Computed values

Compound, Space group, System, experiment, Method, Remark, Result
Sr2TiSnO6, I4/m, -, -, GGA-PBEsol, -, unit-cell edge length a 5.585 Å; c-axis lattice parameter 8.030 Å; crystal density 5.806 g/cm3; mean nearest-neighbour (NN) spacing 2.092 Å; shortest interatomic distance d_min 1.953 Å
H2ZnO2, P-3m1, "sheet, 1 layer", -, HSE06@PBE, -, calculated lowest direct bandgap 4.201 eV
Zr2CN(11-20) slab, R-3m, 4.9 Å thick, -, PET-OMat-S (machine-learned potential), -, surface energy per unit area 2.95 J m⁻²
boron nitride (BN), P-6m2, "two-dimensional crystal, 2-layer", "BN (cubic, F-43m): electron affinity = -0.3 eV", r²SCAN+rVV10, doubtful, conduction band minimum below the vacuum level 1.05 eV